Computed values

r²SCAN+rVV10 gives Al2 Se2 Te1 (Cc, No. 9) a volumetric mass density of 4.19 g/cc, an E$_{hull}$ (compound itself excluded from the hull) of 46 meV per atom and a cohesive energy E$_c$ of 3.89 eV atom⁻¹.
r2SCAN predicts that Al4 Zn1 (R$\bar{3}$m, No. 166) has a volumetric mass density of 3.67 g/cc, an E$_{hull}$ (compound itself excluded from the hull) of 17 meV per atom, a cohesive energy E$_c$ of 3.15 eV atom⁻¹ and a total DOS at the Fermi energy of 0.34 per eV per atom.
r²SCAN+rVV10 predicts that As3 Ba2 Cd2 (C2/m, No. 12) has a volumetric mass density of 6.00 g/cc, an E$_{hull}$ (compound itself excluded from the hull) of -1 meV per atom and a cohesive energy E$_c$ of 3.30 eV atom⁻¹.
r²SCAN+U predicts that O13 P2 V4 (P1, No. 1) has a volumetric mass density of 3.91 g/cc and an E$_{hull}$ (compound itself excluded from the hull) of -4 meV per atom.
r2SCAN gives spinel CuCrTiS$_4$ (Imma, No. 74) a volumetric mass density of 3.95 g/cc, an E$_{hull}$ (compound itself excluded from the hull) of -15 meV per atom, a cohesive energy E$_c$ of 4.56 eV atom⁻¹ and a total DOS at the Fermi energy of 0.03 per eV per atom. In the lab, CuCrTiS4 (spinel, Fd-3m) shows a density of 3.93 g/cm³ (X-ray density).
r2SCAN predicts that wolframite-type ScTaO$_4$ (P2/c, No. 13) has a volumetric mass density of 6.89 g/cc, an E$_{hull}$ (compound itself excluded from the hull) of -72 meV per atom and a cohesive energy E$_c$ of 7.35 eV atom⁻¹.
r2SCAN predicts that ordered Hf$_2$Cd$_{0.5}$Zn$_{0.5}$ (Cmmm, No. 65) has a volumetric mass density of 11.96 g/cc, an E$_{hull}$ (compound itself excluded from the hull) of 25 meV per atom, a cohesive energy E$_c$ of 4.79 eV atom⁻¹ and a total DOS at the Fermi energy of 0.73 per eV per atom.
r2SCAN predicts that N4 Nb1 Ti4 (I4/m, No. 87) has a volumetric mass density of 5.89 g/cc, an E$_{hull}$ (compound itself excluded from the hull) of 32 meV per atom, a cohesive energy E$_c$ of 6.63 eV atom⁻¹ and a total DOS at the Fermi energy of 0.44 per eV per atom.
r²SCAN+U gives NaBi2FeO6 (R3) a volumetric mass density of 7.30 g/cc and an E$_{hull}$ (compound itself excluded from the hull) of 27 meV per atom.
r2SCAN gives Al3 C3 Ti1 (P6$_3$/mmc, No. 194) a volumetric mass density of 3.58 g/cc, an E$_{hull}$ (compound itself excluded from the hull) of 58 meV per atom, a cohesive energy E$_c$ of 5.84 eV atom⁻¹ and a total DOS at the Fermi energy of 0.20 per eV per atom.
r2SCAN predicts that Ga3 Ge1 Rh1 Y1 (I4mm, No. 107) has a volumetric mass density of 7.14 g/cc, an E$_{hull}$ (compound itself excluded from the hull) of 56 meV per atom, a cohesive energy E$_c$ of 4.31 eV atom⁻¹ and a total DOS at the Fermi energy of 0.25 per eV per atom.
r2SCAN predicts that Pd1 S2 (C2/c, No. 15) has a volumetric mass density of 5.13 g/cc, an E$_{hull}$ (compound itself excluded from the hull) of 38 meV per atom and a cohesive energy E$_c$ of 3.64 eV atom⁻¹. Experiment gives Pd1 S2 (orthorhombic, Pbca) a density of 4.71 g/cm³.